Computed values

With rev-vdW-DF2, we obtain for Co(CH<sub>2</sub>CHCH<sub>2</sub>)(CO)<sub>3</sub>(ads) → Co(CH<sub>2</sub>CHCH<sub>2</sub>)(CO)<sub>2</sub>(ads) + CO(ads) on the Si-terminated (111) surface of CoSi<sub>2</sub> at a N(CH<sub>3</sub>)<sub>2</sub> precoverage of 2.7 nm⁻² (supercell area of 1.49 nm²) (remark: this method missed its lab check on clean surfaces' barriers; the path may rise further; any barrier to entering the layer is left out; only an estimate, as no saddle converged) an apparent activation energy relative to the gas-phase reactant of -0.33 eV.

Calculations on RhF<sub>6</sub>* ⟶ RhF<sub>5</sub>* + F* on a 7.6 nm⁻² I-precovered, Si-terminated RhSi(011) surface (MnP type, b < a < c) (supercell area of 1.58 nm²) with r²SCAN+rVV10//rev-vdW-DF2 (remark: the same calculation in rev-vdW-DF2 missed its lab check on clean surfaces' barriers; the layer rearranges into a higher form than its reference, and a lower one may exist; any barrier to entering the layer is left out) yield an apparent activation energy relative to the gas-phase reactant of -4.47 eV.

Calculations on the reaction Sc(Me-amd)Cp2* → Sc(CH3NC(CH3)NCH2)Cp2* + H* on Al/Sc-terminated Al3Sc(111) precovered with 2.0 (Cp) per nm² (2.03 nm² cell, Me-amd: N,N'-dimethylacetamidinate) with rev-vdW-DF2 (remark: this method missed its lab check on clean surfaces' barriers; any barrier to entering the layer is left out) yield an apparent activation energy relative to the gas-phase reactant of 0.10 eV.

With rev-vdW-DF2, we obtain for H<sub>2</sub>O(ads) → OH(ads) + H(ads) on Mo(110) at a PhEt precoverage of 1.7 nm⁻² (1.75 nm² cell, PhEt: ethylbenzene) (remark: this method missed its lab check on clean surfaces' barriers; the search may have missed a lower arrangement of the layer; any barrier to entering the layer is left out) an apparent activation energy relative to the gas-phase reactant of -0.08 eV.